Simulation summary

Within DFT (r2SCAN), Si substituting for W at the (211) twin boundary in C11b WSi2 (one antisite atom per 0.85 nm²) (remark: not checked against measurements) is found to have a segregation energy from a substitutional site in bulk WSi2 (negative if bound) (most stable site) of -2.57 eV. B substituting for Si at the coincidence interface of tetragonal WSi2(110) with Si-terminated 3C-SiC(111) (on the most open Si position, 1 solute per 0.71 nm², 4:9 surface-cell ratio, 0.2° in-plane rotation, SiC under -1.7% and -2.5% strain) was studied in DFT (r2SCAN) (remark: not checked against measurements; an idealized interface, with no sites tried inside the SiC), where its segregation energy from a substitutional site in bulk WSi2 (negative if bound) equals 0.02 eV.